DFT results

## interstitial O near the interfaces of SiO2 on 4H-SiC(0001) and (000-1), 7.2 Å into the 4H-SiC from interface 1, the Si face, (0001), of 4H-SiC against SiO2, bonded to 1 C + 2 Si at charge +2, bonded to 4 Si at charge -2, Fermi level at the VBM of 4H-SiC, against O2 molecules
r²SCAN results
remark: one site in one model; not checked against measurements
formation energy of the +2 charge state: 1.54 eV
formation energy of the 0 charge state: 0.95 eV
formation energy of the -1 charge state: 4.47 eV
formation energy of the -2 charge state: 5.09 eV

## NH2NH* on cod-precovered Ru(0001) (1.3 cod/nm²), 1.59 nm² cell, cod: 1,5-cyclooctadiene
RPBE//rev-vdW-DF2 results
remark: the same calculation in rev-vdW-DF2 missed its lab check on clean surfaces
E_f (vs. NH3(g), H2(g)): 1.46 eV

## CHC adsorbed on Rh(211) with an O precoverage of 19.7 nm⁻², slab cell with a surface area of 1.07 nm²
optB88-vdW//rev-vdW-DF2 results
remark: the same calculation in rev-vdW-DF2 missed its lab check on clean surfaces; the surface itself rearranges; the layer rearranges into a higher form than its reference, and a lower one may exist; an adsorbed state may be short-lived; may include a further rebuilding of the surface
E_f (vs. CH4(g), H2(g)): 3.55 eV
E_ads − E_ads(clean surface), positive if weaker: 1.94 eV

## C2H5 on Ir(111) with 1.9 hfac nm⁻² preadsorbed, 1.61 nm² cell, hfac: hexafluoroacetylacetonate
rev-vdW-DF2 results
remark: this method missed its lab check on clean surfaces
E_f (vs. CH4(g), H2(g)): 0.81 eV